bixbyite indium sesquioxide in Ia-3, #206, Ir replacing In, charge +1, spin 1/2, on the In site with 6 O at a mean 2.18 Å, about Ci symmetry, nucleus: In with 6 O at 2.13 to 2.26 Å, 3.35 Å from the atom with the most spin, mean of 2 alike
functional: PBEsol on HSE06 geometries
remark: the isotropic part lacks core polarization
A_iso(¹¹⁵In): -30.9 MHz
¹¹⁵In dipolar hyperfine coupling T (A∥ = A_iso + 2T): 0.31 MHz